Computed values

- Sc4PAsBi2 (P2/m): r2SCAN density of states within about 0.4 eV of the Fermi energy 0.268 states/eV per atom
- silver antimony telluride (P-3m1), neutral Ag antisite on the Sb site (Ag_Sb) (site 2 of 2), 36-atom cell: r2SCAN density of states within about 0.4 eV of the Fermi energy 0.425 states/eV per atom